A F–F defect pair (F_O–F_i) in baddeleyite (ZrO2) (charge +1, spin 1/2, on the O site with 3 Zr at a mean 2.09 Å, about C1 symmetry, nucleus: Zr with 7 O at 2.06 to 2.32 Å and 1 F at 2.18 Å, 2.24 Å from the atom with the most spin) was studied in PBEsol on HSE06 geometries (remark: the isotropic part is numerically unsure by about 3 MHz; the isotropic part lacks core polarization), where its isotropic component of the ⁹¹Zr hyperfine tensor equals 2.12 MHz.